Simulation summary

the reaction [VO(O2)(H2O)4]⁺ + H2O2 ⇌ [VO(H2O2)(O2)(H2O)3]⁺ + H2O in aqueous solution (ligand, in any protonation state: peroxide) was studied in PBE0-D3(BJ)/SMD//B3LYP-D4 with 12 explicit outer waters (remark: not checked against measurements, and ωB97M-V/SMD's mean absolute error on binding constants is 1.8 log units), where its log10 of the equilibrium constant at 25 °C equals 0.1.
Within ωB97M-V/C-PCM//B3LYP-D4 with no outer waters, the aqueous equilibrium [TaO(OH)4(H2O)]⁻ + C2H4O2 ⇌ [Ta(C2H3O2)(OH)5]⁻ + H2O (ligand, in any protonation state: acetate) (remark: not checked against measurements, and ωB97M-V/SMD's mean absolute error on binding constants is 8.1 log units) is found to have a log10 of the equilibrium constant at 25 °C of 6.4.
Within r²SCAN-D4/SMD//B3LYP-D4 with 12 explicit outer waters, the reaction [AsO2(OH)2]⁻ + C4H6O6 ⇌ [As(C4H3O6)(OH)3]⁻ + H2O in aqueous solution (ligand, in any protonation state: L-tartrate) (remark: not checked against measurements, and ωB97M-V/SMD's mean absolute error on binding constants is 1.8 log units) is found to have a log10 of the equilibrium constant at 25 °C of -1.4.
the complexation of aqueous [Zr(OH)4(H2O)2] by C2H4O2 to form [Zr(C2H3O2)(OH)3(H2O)2] with loss of H2O (ligand, in any protonation state: acetate) was studied in PBE0-D3(BJ)/SMD//B3LYP-D4 with no outer waters (remark: not checked against measurements, and ωB97M-V/SMD's mean absolute error on binding constants is 8.1 log units), where its log10 of the equilibrium constant at 25 °C equals 5.5.
the reaction of [Hf(OH)2(H2O)6]²⁺ with H2O2 in water to give [Hf(HO2)(OH)(H2O)5]²⁺ and 2 H2O (ligand, in any protonation state: peroxide) was studied in r²SCAN-D4/SMD//B3LYP-D4 with 12 explicit outer waters (remark: not checked against measurements, and ωB97M-V/SMD's mean absolute error on binding constants is 1.8 log units), where its log10 of the equilibrium constant at 25 °C equals 5.2.
Within PBE0-D3(BJ)/SMD//B3LYP-D4 with 12 explicit outer waters, the reaction [VO2(OH)2]⁻ + H3PO4 ⇌ [VO2(H2PO4)(OH)]⁻ + H2O in aqueous solution (ligand, in any protonation state: phosphate) (remark: not checked against measurements, and ωB97M-V/SMD's mean absolute error on binding constants is 1.8 log units) is found to have a log10 of the equilibrium constant at 25 °C of 2.7.
Within r²SCAN-D4/SMD//B3LYP-D4 with no outer waters, TaO(OH)3(H2O)2 + C6H5NO2 = TaO(C6H4NO2)(OH)2(H2O) + 2 H2O (aqueous) (ligand, in any protonation state: picolinate) (remark: not checked against measurements, and ωB97M-V/SMD's mean absolute error on binding constants is 8.1 log units) is found to have a log10 of the equilibrium constant at 25 °C of 6.8.
Within ωB97M-V/SMD//B3LYP-D4 with 12 explicit outer waters, WO(C6H4O2)(OH)2(H2O) + C6H6O2 = WO(C6H4O2)(C6H5O2)(OH) + 2 H2O (aqueous) (ligand, in any protonation state: catecholate) (remark: not checked against measurements, and ωB97M-V/SMD's mean absolute error on binding constants is 1.8 log units) is found to have a log10 of the equilibrium constant at 25 °C of -0.1 and a standard Gibbs energy of reaction at 25 °C of 0.6 kJ/mol.
Within ωB97M-V/C-PCM//B3LYP-D4 with no outer waters, the formation of [SnF2(OH)4]²⁻ from [SnF(OH)5]²⁻ and HF in aqueous solution with release of H2O (remark: not checked against measurements, and ωB97M-V/SMD's mean absolute error on binding constants is 8.1 log units) is found to have a log10 of the equilibrium constant at 25 °C of 11.6.
Within ωB97M-V/C-PCM//B3LYP-D4 with no outer waters, Ti(OH)4(H2O)2 + C4H7NO4 = Ti(C4H5NO4)(OH)2(H2O) + 3 H2O (aqueous) (ligand, in any protonation state: iminodiacetate) (remark: not checked against measurements, and ωB97M-V/SMD's mean absolute error on binding constants is 8.1 log units) is found to have a log10 of the equilibrium constant at 25 °C of 16.8.
Within ωB97M-V/SMD//B3LYP-D4 with 12 explicit outer waters, the aqueous equilibrium [ZrCl(OH)(H2O)6]²⁺ + Cl⁻ + H⁺ ⇌ [ZrCl2(H2O)6]²⁺ + H2O (remark: not checked against measurements, and ωB97M-V/SMD's mean absolute error on binding constants is 1.8 log units) is found to have a log10 of the equilibrium constant at 25 °C of -3.6 and a standard Gibbs energy of reaction at 25 °C of 20.7 kJ/mol.
Within ωB97M-V/C-PCM//B3LYP-D4 with no outer waters, the conversion of [Zr(H3SiO4)(OH)3(H2O)2] to [Zr(H3SiO4)2(OH)2(H2O)3] by uptake of one H4SiO4 molecule in water (ligand, in any protonation state: silicate) (remark: not checked against measurements, and ωB97M-V/SMD's mean absolute error on binding constants is 8.1 log units) is found to have a log10 of the equilibrium constant at 25 °C of 0.8.
Within ωB97M-V/SMD//B3LYP-D4 with 12 explicit outer waters plus a DLPNO-CCSD(T) correction found without them, Hf(OH)4(H2O)2(aq) + H⁺ + HSO4⁻ = Hf(SO4)(OH)2(H2O)3(aq) + H2O (ligand, in any protonation state: sulfate) (remark: not checked against measurements, and ωB97M-V/SMD's mean absolute error on binding constants is 1.8 log units) is found to have a log10 of the equilibrium constant at 25 °C of 11.4.
the formation of [PtCl(OH)5]²⁻ from [Pt(OH)6]²⁻, Cl⁻ and H⁺ in aqueous solution with release of H2O was studied in r²SCAN-D4/SMD//B3LYP-D4 with 12 explicit outer waters (remark: not checked against measurements, and ωB97M-V/SMD's mean absolute error on binding constants is 1.8 log units), where its log10 of the equilibrium constant at 25 °C equals 4.4.
Within r²SCAN-D4/SMD//B3LYP-D4 with no outer waters, the aqueous equilibrium [MoO3(OH)]⁻ + H3PO4 + H2O ⇌ [MoO2(HPO4)(OH)(H2O)2]⁻ (ligand, in any protonation state: phosphate) (remark: not checked against measurements, and ωB97M-V/SMD's mean absolute error on binding constants is 8.1 log units) is found to have a log10 of the equilibrium constant at 25 °C of 2.0.
Ti(H3SiO4)(OH)3(H2O)2 + H4SiO4 = TiO(H3SiO4)2(H2O)2 + 2 H2O (aqueous) (ligand, in any protonation state: silicate) was studied in ωB97M-V/SMD//B3LYP-D4 with 12 explicit outer waters (remark: not checked against measurements, and ωB97M-V/SMD's mean absolute error on binding constants is 1.8 log units), where its log10 of the equilibrium constant at 25 °C equals 5.3 and its standard Gibbs energy of reaction at 25 °C equals -30.2 kJ/mol.
the formation of [MoO3(C2H2O3)]²⁻ from [MoO4]²⁻ and C2H4O3 in aqueous solution with release of H2O (ligand, in any protonation state: glycolate) was studied in PBE0-D3(BJ)/SMD//B3LYP-D4 with 12 explicit outer waters (remark: not checked against measurements, and ωB97M-V/SMD's mean absolute error on binding constants is 1.8 log units), where its log10 of the equilibrium constant at 25 °C equals 1.7.
the reaction [VO2F(OH)]⁻ + HF ⇌ [VO2F2]⁻ + H2O in aqueous solution was studied in ωB97M-V/C-PCM//B3LYP-D4 with no outer waters (remark: not checked against measurements, and ωB97M-V/SMD's mean absolute error on binding constants is 8.1 log units), where its log10 of the equilibrium constant at 25 °C equals 6.7.
Within r²SCAN-D4/SMD//B3LYP-D4 with no outer waters, the aqueous equilibrium [Zr(OH)4(H2O)2] + HNO2 ⇌ [Zr(NO2)(OH)3(H2O)2] + H2O (ligand, in any protonation state: nitrite) (remark: not checked against measurements, and ωB97M-V/SMD's mean absolute error on binding constants is 8.1 log units) is found to have a log10 of the equilibrium constant at 25 °C of 4.5.
the aqueous equilibrium [MoO2(PO4)(OH)(H2O)]²⁻ + H3PO4 ⇌ [MoO2(HPO4)(H2PO4)(OH)(H2O)]²⁻ (ligand, in any protonation state: phosphate) was studied in ωB97M-V/C-PCM//B3LYP-D4 with no outer waters (remark: not checked against measurements, and ωB97M-V/SMD's mean absolute error on binding constants is 8.1 log units), where its log10 of the equilibrium constant at 25 °C equals 8.2.
the reaction [TeO(OH)5]⁻ + C2H4O2 ⇌ [TeO(C2H3O2)(OH)4]⁻ + H2O in aqueous solution (ligand, in any protonation state: acetate) was studied in ωB97M-V/SMD//B3LYP-D4 with no outer waters (remark: not checked against measurements, and ωB97M-V/SMD's mean absolute error on binding constants is 8.1 log units), where its log10 of the equilibrium constant at 25 °C equals -1.0 and its standard Gibbs energy of reaction at 25 °C equals 5.5 kJ/mol.
Within ωB97M-V/C-PCM//B3LYP-D4 with no outer waters, the complexation of aqueous [TaF2(OH)3(H2O)] by HF to form [TaF3(OH)2(H2O)] with loss of H2O (remark: not checked against measurements, and ωB97M-V/SMD's mean absolute error on binding constants is 8.1 log units) is found to have a log10 of the equilibrium constant at 25 °C of 5.3.
Within ωB97M-V/SMD//B3LYP-D4 with no outer waters and a literature proton hydration energy, the reaction [TiOCl2(H2O)3] + Cl⁻ + H⁺ ⇌ [TiCl3(OH)(H2O)2] + H2O in aqueous solution (remark: not checked against measurements, and ωB97M-V/SMD's mean absolute error on binding constants is 8.1 log units; a structure keeps a stray imaginary mode) is found to have a log10 of the equilibrium constant at 25 °C of 1.4 and a standard Gibbs energy of reaction at 25 °C of -8.0 kJ/mol.
Within PBE0-D3(BJ)/SMD//B3LYP-D4 with no outer waters, the aqueous equilibrium [Ge(OH)6]²⁻ + H4SiO4 ⇌ [Ge(H2SiO4)(OH)4]²⁻ + 2 H2O (ligand, in any protonation state: silicate) (remark: not checked against measurements, and ωB97M-V/SMD's mean absolute error on binding constants is 8.1 log units) is found to have a log10 of the equilibrium constant at 25 °C of 7.5.